According to r2SCAN+D3(BJ), GeHBr3 (space group P6_3) has a direction-averaged hole mass m_h (harmonic mean) of 2.219 m0.
At the r2SCAN level, TiSn3O8 (space group Immm) ((001) in-plane biaxial strain of -1%) shows a direction-averaged hole mass m_h (harmonic mean) of 1.530 m0, an energy relative to the unstrained structure of 4.634 meV/atom and a direction-averaged in-plane stress σ_ip (positive for tension) of -5.968 GPa.